First-principles data

Within ωB97M-V//ωB97X-D3(BJ), gaseous ZnEt(NMe2) (name: (dimethylamido)(ethyl)zinc) is found to have a N 2p contribution to the orbital from which the electron is removed in vertical ionisation of 75 %, a H 1s contribution to the orbital from which the electron is removed in vertical ionisation of 18 % and an RMS radius of the orbital vacated by vertical ionization of 1.5 Å.

Within ωB97M-V//ωB97X-D3(BJ), gaseous InMe(NH2)2 (name: diamido(methyl)indium) is found to have a N 2p contribution to the orbital from which the electron is removed in vertical ionisation of 98 % and an RMS radius of the orbital vacated by vertical ionization of 2.0 Å.

gaseous HfCl3(NC4H8) (name: trichloro(pyrrolidino)hafnium) was studied in ωB97M-V//ωB97X-D3(BJ), where its N 2p contribution to the orbital from which the electron is removed in vertical ionisation equals 63 %, its H 1s contribution to the orbital from which the electron is removed in vertical ionisation equals 11 %, its Hf 5d contribution to the orbital from which the electron is removed in vertical ionisation equals 9 %, its C 2p contribution to the orbital from which the electron is removed in vertical ionisation equals 7 %, its Cl 3p contribution to the orbital from which the electron is removed in vertical ionisation equals 6 % and its RMS radius of the orbital vacated by vertical ionization equals 1.7 Å.

gaseous Cu(NMe2) (name: (dimethylamido)copper) was studied in ωB97M-V//ωB97X-D3(BJ), where its N 2p contribution to the orbital from which the electron is removed in vertical ionisation equals 68 %, its H 1s contribution to the orbital from which the electron is removed in vertical ionisation equals 16 %, its Cu 3d contribution to the orbital from which the electron is removed in vertical ionisation equals 5 %, its Cu 4s contribution to the orbital from which the electron is removed in vertical ionisation equals 4 % and its RMS radius of the orbital vacated by vertical ionization equals 1.6 Å.

gaseous Ta(NtBu)(OH)3 (name: (tert-butylimido)trihydroxotantalum) was studied in ωB97M-V//ωB97X-D3(BJ), where its N 2p contribution to the orbital from which the electron is removed in vertical ionisation equals 59 %, its Ta 5d contribution to the orbital from which the electron is removed in vertical ionisation equals 19 %, its C 2p contribution to the orbital from which the electron is removed in vertical ionisation equals 12 % and its RMS radius of the orbital vacated by vertical ionization equals 1.6 Å.

Within ωB97M-V//ωB97X-D3(BJ), gaseous HfCl3(NSi2H6) (name: trichloro(disilylamido)hafnium) is found to have a N 2p contribution to the orbital from which the electron is removed in vertical ionisation of 60 %, a H 1s contribution to the orbital from which the electron is removed in vertical ionisation of 25 %, a Cl 3p contribution to the orbital from which the electron is removed in vertical ionisation of 7 % and an RMS radius of the orbital vacated by vertical ionization of 2.0 Å.

Within ωB97M-V//ωB97X-D3(BJ), gaseous InH2(NH2) (name: amidodihydridoindium) is found to have a N 2p contribution to the orbital from which the electron is removed in vertical ionisation of 92 %, an In 5p contribution to the orbital from which the electron is removed in vertical ionisation of 7 % and an RMS radius of the orbital vacated by vertical ionization of 1.2 Å.

Within ωB97M-V//ωB97X-D3(BJ), gaseous GaCl(NH2)2 (name: diamidochlorogallium) is found to have a N 2p contribution to the orbital from which the electron is removed in vertical ionisation of 98 % and an RMS radius of the orbital vacated by vertical ionization of 1.9 Å.

gaseous TiF4(NMe3) (name: tetrafluoro(trimethylamine)titanium) was studied in ωB97M-V//ωB97X-D3(BJ), where its N 2p contribution to the orbital from which the electron is removed in vertical ionisation equals 55 %, its H 1s contribution to the orbital from which the electron is removed in vertical ionisation equals 20 %, its C 2p contribution to the orbital from which the electron is removed in vertical ionisation equals 10 %, its F 2p contribution to the orbital from which the electron is removed in vertical ionisation equals 6 % and its RMS radius of the orbital vacated by vertical ionization equals 1.7 Å.

Within ωB97M-V//ωB97X-D3(BJ), gaseous triaz (name: the neutral radical of the 1,3-diisopropyltriazenido ligand) is found to have a N 2p contribution to the orbital from which the electron is removed in vertical ionisation of 82 %, a N 2s contribution to the orbital from which the electron is removed in vertical ionisation of 6 %, a H 1s contribution to the orbital from which the electron is removed in vertical ionisation of 4 % and an RMS radius of the orbital vacated by vertical ionization of 1.6 Å.

Within ωB97M-V//ωB97X-D3(BJ), gaseous HfCl3(NiPr2) (name: trichloro(diisopropylamido)hafnium) is found to have a N 2p contribution to the orbital from which the electron is removed in vertical ionisation of 63 %, a C 2p contribution to the orbital from which the electron is removed in vertical ionisation of 15 %, a Hf 5d contribution to the orbital from which the electron is removed in vertical ionisation of 9 %, a Cl 3p contribution to the orbital from which the electron is removed in vertical ionisation of 6 % and an RMS radius of the orbital vacated by vertical ionization of 1.8 Å.

Within ωB97M-V//ωB97X-D3(BJ), gaseous Sn(NCO)4 (name: tetrakis(isocyanato)tin) is found to have a N 2p contribution to the orbital from which the electron is removed in vertical ionisation of 62 %, an O 2p contribution to the orbital from which the electron is removed in vertical ionisation of 34 % and an RMS radius of the orbital vacated by vertical ionization of 2.5 Å.

Within ωB97M-V//ωB97X-D3(BJ), gaseous Me2NNH2 (name: 1,1-dimethylhydrazine) is found to have a N 2p contribution to the orbital from which the electron is removed in vertical ionisation of 69 %, a H 1s contribution to the orbital from which the electron is removed in vertical ionisation of 20 %, a N 2s contribution to the orbital from which the electron is removed in vertical ionisation of 6 % and an RMS radius of the orbital vacated by vertical ionization of 1.4 Å.

Within ωB97M-V//ωB97X-D3(BJ), gaseous ZnEt(NEtMe) (name: ethyl(ethylmethylamido)zinc) is found to have a N 2p contribution to the orbital from which the electron is removed in vertical ionisation of 75 %, a H 1s contribution to the orbital from which the electron is removed in vertical ionisation of 18 % and an RMS radius of the orbital vacated by vertical ionization of 1.5 Å.

Within ωB97M-V//ωB97X-D3(BJ), gaseous N2H (name: diazenyl radical) is found to have a N 2p contribution to the orbital from which the electron is removed in vertical ionisation of 82 %, a H 1s contribution to the orbital from which the electron is removed in vertical ionisation of 10 %, a N 2s contribution to the orbital from which the electron is removed in vertical ionisation of 6 % and an RMS radius of the orbital vacated by vertical ionization of 1.2 Å.

Within ωB97M-V//ωB97X-D3(BJ), gaseous SnF(NH2)2 (name: diamidofluorotin) is found to have a N 2p contribution to the orbital from which the electron is removed in vertical ionisation of 39 %, a Sn 5s contribution to the orbital from which the electron is removed in vertical ionisation of 27 %, a Sn 5p contribution to the orbital from which the electron is removed in vertical ionisation of 24 %, a F 2p contribution to the orbital from which the electron is removed in vertical ionisation of 5 %, a fraction of the vertically ionized orbital outside the occupied free-atom shells of 4 % and an RMS radius of the orbital vacated by vertical ionization of 1.9 Å.